Simulation summary

Within PBEsol ΔSCF on r2SCAN+rVV10 geometries, a surface Ta atom (bonded to 10 Ta, and to Si and I of the adsorbate; 0.1 Å above the adsorbate-free surface's top heavy atom) beside reacted SiH2I2 (split into SiH (on Ta), H (on Ta) and 2 × I (on Ta)) on clean Ta(110) (surface coverage 0.81 nm⁻²) (remark: its lab check passed, but had no case like this; other products may be lower) is found to have a Ta 4f7/2 BE (vs. E_F, one-point calibration to experiment) of 22.15 eV and a Ta 4f7/2 binding energy shift relative to the substrate peak of 0.59 eV.